DFT results

Within r²SCAN, Cd<sub>2</sub>Hg<sub>8</sub>Se<sub>3</sub>STe<sub>6</sub> [#6] is found to have an E<sub>mix</sub> (ref. CdHg<sub>4</sub>Se<sub>2</sub>Te<sub>3</sub> and CdHg<sub>4</sub>S<sub>2</sub>Te<sub>3</sub>, both R3m) of 0.321 meV atom⁻¹.